TASK on r2SCAN geometries predicts that InGaZnO4 (R3m) with Ge on 25% of the Zn sites (3.1×10²¹ cm⁻³) (crystal with Ga and Zn in separate layers, periodic array of neutral dopants, at the undoped r2SCAN lattice, no spin-orbit coupling) (remark: not checked against measurements) has a change in CBM energy due to doping, with the host atom cores as reference of -0.561 eV, a Bloch character retained by the conduction band edge of 92 % and a Ge share of the CB edge of 6.2 %.
LAK on r2SCAN geometries predicts that 3C-SiC (F-43m) with In on 3.12% of the Si sites (1.5×10²¹ cm⁻³) (periodic array of neutral dopants, at the undoped r2SCAN lattice, no spin-orbit coupling) (remark: not checked against measurements; its carriers are neither clearly free nor bound) has a change in CBM energy due to doping, with the host atom cores as reference of 0.096 eV, a Bloch character retained by the conduction band edge of 97 %, an In share of the CB edge of 3.2 % and a difference in conduction band edge energy between spin channels (minority minus majority) of -0.001 eV.
LAK on r2SCAN geometries predicts that InP (F-43m) with Ge on 1.56% of the P sites (3.1×10²⁰ cm⁻³) (periodic array of neutral dopants, at the undoped r2SCAN+rVV10 lattice, no spin-orbit coupling) (remark: not checked against measurements; its carriers are neither clearly free nor bound) has a change in CBM energy due to doping, with the host atom cores as reference of 0.031 eV, a Bloch character retained by the conduction band edge of 99 %, a Ge share of the CB edge of 0.5 % and a difference in conduction band edge energy between spin channels (minority minus majority) of 0.001 eV.
LAK on r2SCAN geometries predicts that 4H-SiC (P63mc) with Ga on 0.781% of the Si sites (3.8×10²⁰ cm⁻³) (periodic array of neutral dopants, site beside 4 C (hexagonal), at the undoped r2SCAN lattice, site symmetry 3m, no spin-orbit coupling) (remark: not checked against measurements; another form is close in energy, and other methods may prefer it; its carriers are neither clearly free nor bound) has a change in CBM energy due to doping, with the host atom cores as reference of 0.023 eV, a Bloch character retained by the conduction band edge of 99 % and a Ga share of the CB edge of 0.3 %.
r²SCAN predicts that Bi-doped 3C-SiC (F-43m, 4.5×10²⁰ cm⁻³, 0.926% of C sites substituted) (neutral dopants in a periodic supercell, undoped r2SCAN lattice parameters, without SOC) (remark: not checked against measurements) has a change in CBM energy due to doping, with the host atom cores as reference of -0.054 eV, a Bloch character retained by the conduction band edge of 98 % and a Bi share of the CB edge of 1.4 %.
TASK on r2SCAN geometries gives Ge-doped 3C-SiC (F-43m, 4.5×10²⁰ cm⁻³, 0.926% of C sites substituted) (neutral dopants in a periodic supercell, undoped r2SCAN lattice parameters, without SOC) (remark: not checked against measurements) a change in CBM energy due to doping, with the host atom cores as reference of -0.009 eV, a Bloch character retained by the conduction band edge of 99 % and a Ge share of the CB edge of 0.9 %.
r²SCAN gives GaN (P63mc) with Ge on 2.78% of the N sites (1.2×10²¹ cm⁻³) (periodic array of neutral dopants, at the undoped r2SCAN lattice, no spin-orbit coupling) (remark: not checked against measurements) a change in CBM energy due to doping, with the host atom cores as reference of 0.100 eV, a Bloch character retained by the conduction band edge of 93 %, a Ge share of the CB edge of 1.0 % and a difference in conduction band edge energy between spin channels (minority minus majority) of 0.016 eV.
TASK on r2SCAN geometries predicts that hexagonal SiC (4H, P6₃mc) with 3.0×10²¹ N atoms/cm³ occupying 6.25% of the Si positions (periodic supercell, dopant charge state q = 0, k site next to 4 C, undoped r2SCAN cell parameters, site point group C_s, SOC not included) (remark: not checked against measurements; another form is close in energy, and other methods may prefer it) has a change in CBM energy due to doping, with the host atom cores as reference of 0.170 eV, a Bloch character retained by the conduction band edge of 89 %, a N share of the CB edge of 2.2 % and a difference in conduction band edge energy between spin channels (minority minus majority) of 0.032 eV.